DFT results

crystal & space group & functional & single-crystal elastic constant C33 [GPa] & single-crystal elastic constant C44 [GPa] & VRH Poisson's ratio & polycrystalline longitudinal sound velocity [km s⁻¹] & transverse sound velocity v$_t$ of the polycrystalline aggregate [km s⁻¹] & θ$_D$ from elastic constants [K] \\
\hline
Mo$_3$Rh$_2$Ni & P$\bar{6}$m2 & r2SCAN meta-GGA & 467.5 & 111.1 & 0.369 & 5.829 & 2.652 & 368.4 \\
Ta$_3$NbW$_2$C$_3$ & P3m1 & DFT (PBEsol) & 520.1 & 138.8 & 0.269 & 5.803 & 3.263 & 457.6 \\